Calculated properties

- metacinnabar (HgS), -3.6% uniaxial deformation along [111]: r²SCAN strain energy Es 6.307 meV per atom, uniaxial stress (tension positive) -2.071 GPa
- Pb4Sn3S7 (Imm2), -4.5% uniaxial strain along [100], other dimensions held: PET-OMat-S (machine-learned potential) strain energy Es 15.40 meV per atom, uniaxial stress (tension positive) -4.294 GPa
- cubic Ni2GeS4 (Fd-3m), (001) biaxial strain, ε∥ = +3%, ε⊥ = 0: PET-OMat-S (machine-learned potential) strain energy Es 14.47 meV per atom, mean in-plane stress σ∥ (positive = tensile) 4.275 GPa
- orthorhombic HfPtGe (Pnma), +1.5% equibiaxial strain in (010): GGA-PBEsol strain energy Es 6.591 meV per atom, mean in-plane stress σ∥ (positive = tensile) 4.086 GPa
- rhombohedral LaZnGeI (R-3m), +2.4% equibiaxial strain in (0001): PET-OMat-S+D3(BJ) (machine-learned potential) strain energy Es 9.083 meV per atom, mean in-plane stress σ∥ (positive = tensile) 2.062 GPa
- t-LaVO4, +1% uniaxial deformation along [100]: GGA-PBEsol strain energy Es 0.750 meV per atom, uniaxial stress (tension positive) 1.673 GPa
- trigonal NaFeAlH6 (P312), -1.5% equibiaxial strain in (0001): r²SCAN strain energy Es 2.486 meV per atom, mean in-plane stress σ∥ (positive = tensile) -2.910 GPa
- monoclinic Lu2Br5 (P2_1/m), +1.5% uniaxial deformation along [010]: HSE06+D3(BJ) strain energy Es 1.217 meV per atom, uniaxial stress (tension positive) 0.924 GPa
- monoclinic CoPt4Ni3Si4 (Pm), (001) biaxial strain, ε∥ = +3%, ε⊥ = 0: SevenNet-0 (machine-learned potential) strain energy Es 28.80 meV per atom, mean in-plane stress σ∥ (positive = tensile) 10.89 GPa
- monoclinic HfO2, +3% [010]/[001] shear strain: PET-MAD-S 1.6 (machine-learned potential) strain energy Es 3.160 meV per atom, stress in shear 2.947 GPa
- tetragonal BaMoS4 (I4_1/a), +0.8% equibiaxial strain in (001): PET-OMat-S (machine-learned potential) strain energy Es 0.458 meV per atom, mean in-plane stress σ∥ (positive = tensile) 0.305 GPa
- orthorhombic RhSn2 (Cmce), +2% uniaxial deformation along [100]: r²SCAN strain energy Es 3.591 meV per atom, uniaxial stress (tension positive) 2.874 GPa
- rhombohedral In2Ga3Al2P7 (R3m), +1.5% uniaxial deformation along [1-100]: GFN1-xTB (tight binding) strain energy Es 1.466 meV per atom, uniaxial stress (tension positive) 1.373 GPa
- monoclinic ZrTi6C2N5 (Cm), -2% uniaxial deformation along [010]: GFN1-xTB (tight binding) strain energy Es 3.821 meV per atom, uniaxial stress (tension positive) -7.230 GPa
- Cd2SeTe (P3m1), +4.5% shear strain between [0001] and [11-20]: r²SCAN strain energy Es 2.405 meV per atom, stress in shear 0.535 GPa
- tetragonal MnFe2MgN (P4/mmm), -1% equibiaxial strain in (001): SOGGA strain energy Es 2.648 meV per atom, mean in-plane stress σ∥ (positive = tensile) -3.919 GPa
- SrSnO3 (Imma), +1.2% uniaxial strain along [010]: MACE-MPA-0 (machine-learned potential) strain energy Es 1.182 meV per atom, uniaxial stress (tension positive) 2.267 GPa
- monoclinic C10H10F6ClN2P (C2/m), +3% [100]/[010] shear strain: r2SCAN+D3(BJ) strain energy Es 0.044 meV per atom, stress in shear 0.041 GPa
- zincblende Si0.5Ge0.5 (F-43m), -3.6% uniaxial deformation along [001]: r²SCAN strain energy Es 10.37 meV per atom, uniaxial stress (tension positive) -4.205 GPa
- In3GaTeS3 (Pm), +0.5% biaxial strain in the (001) plane: GGA-PBEsol strain energy Es 0.185 meV per atom, mean in-plane stress σ∥ (positive = tensile) 0.312 GPa
- triclinic C10H14O4Pt (P-1), -0.8% equibiaxial strain in (001): rVV10 strain energy Es 0.118 meV per atom, mean in-plane stress σ∥ (positive = tensile) -0.249 GPa
- rutile SnO2 (P4_2/mnm), +1.6% uniaxial deformation along [110]: r2SCAN+rVV10 strain energy Es 3.428 meV per atom, uniaxial stress (tension positive) 5.648 GPa
- monoclinic ordered AgAlS1.5Te0.5 (C2), +0.8% uniaxial deformation along [001]: r²SCAN strain energy Es 0.176 meV per atom, uniaxial stress (tension positive) 0.312 GPa
- tetragonal Nb5Ag2 (I4/mmm), +1.2% equibiaxial strain in (110): PET-OMat-S (machine-learned potential) strain energy Es 2.375 meV per atom, mean in-plane stress σ∥ (positive = tensile) 1.716 GPa
- gamma-CuTi-type TiAg, -1.6% uniaxial deformation along [110]: r²SCAN strain energy Es 1.069 meV per atom, uniaxial stress (tension positive) -1.167 GPa
- cubic perovskite TlNiF3, (110) biaxial strain, ε∥ = +2%, ε⊥ = 0: r²SCAN strain energy Es 6.755 meV per atom, mean in-plane stress σ∥ (positive = tensile) 3.788 GPa
- Zn4SSe3 (Amm2), -1% uniaxial strain along [010]: Stillinger-Weber (force field) strain energy Es 0.604 meV per atom, uniaxial stress (tension positive) -0.886 GPa
- cubic AgBC4N4 (P-43m), (001) biaxial strain, ε∥ = +1.6%, ε⊥ = 0: PET-OMat-S (machine-learned potential) strain energy Es 2.027 meV per atom, mean in-plane stress σ∥ (positive = tensile) 1.021 GPa
- rhombohedral CsBrF6 (R-3m), -3% uniaxial deformation along [0001]: PET-MAD-S 1.6+D3(BJ) (machine-learned potential) strain energy Es 0.883 meV per atom, uniaxial stress (tension positive) -0.543 GPa
- rocksalt NbC (Fm-3m), +1.12% [110]/[001] shear strain: GGA-PBEsol strain energy Es 0.694 meV per atom, stress in shear 1.916 GPa
- beta-TeO2 (Pbca), -4.5% biaxial strain in the (001) plane: r2SCAN+D3(BJ) (remark: doubtful: two programs disagree under rev-vdW-DF2) strain energy Es 18.37 meV per atom
- rhombohedral BaIrRh2In4 (R-3m), +3% equibiaxial strain in (11-20): PET-OMAD-S (machine-learned potential) strain energy Es 13.29 meV per atom, mean in-plane stress σ∥ (positive = tensile) 2.999 GPa